Compound	Space group	System	Method	Volume [Å³ per atom]
WMo<sub>2</sub>	P-3m1, No. 164	biaxially strained by +0.5% in the (0001) plane	PET-MAD-S 1.6 (machine-learned potential)	16.0